DFT results

Al4InNSb4 (R3m) by DFT-PBEsol -> ΔEf 0.04 eV per atom
TiHf4BN4 (I4/m) by MACE-MPA-0 (machine-learned potential) -> ΔEf -1.62 eV per atom
BiSeCl (P2_1/m) by MACE-MPA-0+D3(BJ) (machine-learned potential) -> ΔEf -0.80 eV per atom
FeTaTi2 (P4/mmm) by MS1 (remark: doubtful: it includes the strain energy of another functional's geometry) -> ΔEf -0.18 eV per atom
Sn3In2Pd3 (R-3m) by WC -> ΔEf -0.16 eV per atom
Pd2Ge3Si (Aem2) by DFT-r2SCAN -> ΔEf -0.14 eV per atom
Al3TiZr4 (Fmmm) by LAK (remark: doubtful: it includes the strain energy of another functional's geometry) -> ΔEf -0.36 eV per atom
Zr2GeSb3 (P-4m2) by rSCAN (remark: doubtful: it includes the strain energy of another functional's geometry) -> ΔEf -0.66 eV per atom